First-principles data

Within r2SCAN meta-GGA, gold (Fm-3m) (fully relaxed (001)[100] shear deformation) is found to have a strain energy (at 7% shear strain) of 4.9 meV/atom and a strain energy (at 10.5% shear strain) of 7.7 meV/atom.
Within r2SCAN meta-GGA, magnesia (Fm-3m) (fully relaxed (111)[-1-12] shear deformation) is found to have a strain energy (at 1.4% shear strain) of 0.7 meV/atom, a strain energy (at 3.5% shear strain) of 4.3 meV/atom, a strain energy (at 7% shear strain) of 16.5 meV/atom, a strain energy (at 10.5% shear strain) of 35.5 meV/atom and a strain energy (at 14% shear strain) of 60.1 meV/atom.
An ordered alloy with Y on 1 of 8 Al sites in AlN (P63mc) (wurtzite structure, neutral Al7YN8 cell of symmetry P3m1, in shear on (10-10) along [-12-10], other stresses relaxed) was studied in r2SCAN meta-GGA, where its strain energy (at 1.4% shear strain) equals 0.6 meV/atom, its strain energy (at 3.5% shear strain) equals 4.0 meV/atom, its strain energy (at 7% shear strain) equals 15.6 meV/atom, its strain energy (at 10.5% shear strain) equals 33.8 meV/atom, its strain energy (at 14% shear strain) equals 57.4 meV/atom and its strain energy (at 17.5% shear strain) equals 85.1 meV/atom.
InP (F-43m) (in shear on (111) along [11-2], other stresses relaxed) was studied in r2SCAN meta-GGA, where its strain energy (at 1.4% shear strain) equals 0.4 meV/atom, its strain energy (at 3.5% shear strain) equals 2.6 meV/atom, its strain energy (at 7% shear strain) equals 9.8 meV/atom, its strain energy (at 10.5% shear strain) equals 21.3 meV/atom, its strain energy (at 14% shear strain) equals 36.4 meV/atom and its strain energy (at 17.5% shear strain) equals 54.6 meV/atom.
An ordered alloy with B substituting for 1 of 8 Si atoms in elemental silicon (Fd-3m) (cell formula Si₇B, SG P-43m, charge 0, shear plane (111), shear direction [11-2], other σij = 0) was studied in r2SCAN meta-GGA, where its strain energy (at 1.4% shear strain) equals 0.4 meV/atom, its strain energy (at 3.5% shear strain) equals 2.7 meV/atom, its strain energy (at 7% shear strain) equals 11.1 meV/atom, its strain energy (at 10.5% shear strain) equals 25.7 meV/atom, its strain energy (at 14% shear strain) equals 46.9 meV/atom and its strain energy (at 17.5% shear strain) equals 74.2 meV/atom.
Within r2SCAN meta-GGA, an ordered alloy with Si substituting for 1 of 8 Ge atoms in germanium (Fd-3m) (neutral Ge₇Si supercell, space group P-43m, uniaxial tension along [111], all other stress components relaxed) is found to have a strain energy (at 15% tensile strain) of 190.0 meV/atom, a strain energy (at 17.5% tensile strain) of 242.2 meV/atom, a strain energy (at 20% tensile strain) of 294.4 meV/atom and a strain energy (at 22.5% tensile strain) of 344.1 meV/atom.
Within r2SCAN meta-GGA, lithium metatantalate (R3c) (LiNbO₃-type phase, stretched in the [2-1-10] direction under uniaxial stress conditions) is found to have a strain energy (at 10% tensile strain) of 55.5 meV/atom, a strain energy (at 12.5% tensile strain) of 76.3 meV/atom and a strain energy (at 15% tensile strain) of 96.8 meV/atom.
Within r2SCAN meta-GGA, cobalt disilicide (Fm-3m) (C1 (fluorite) structure, fully relaxed tensile deformation in the [221] direction) is found to have a strain energy (at 12.5% tensile strain) of 103.1 meV/atom.